CaZn3O4 (space group I-42m), +1% uniaxial strain along [100] by r2SCAN => volume 13.1 Å³ per atom
monoclinic iron selenide (Fe3Se4) (space group C2/m, #12), without spin polarization by PBE (remark: doubtful: it includes the strain energy of another functional's geometry) => ΔE relative to the FM-initialized calculation 41.25 meV per Fe atom
orthorhombic lanthanum niobium oxide (La3NbO7) (space group Cmcm, #63), +2.4% [100] uniaxial strain, lateral dimensions fixed by r2SCAN (remark: doubtful) => effective mass of electrons 1.51 m₀
cubic lead zirconium oxide (PbZrO3) (space group Pm-3m, #221), under an applied pressure of 5 GPa by HSEsol => computed smallest direct gap 3.406 eV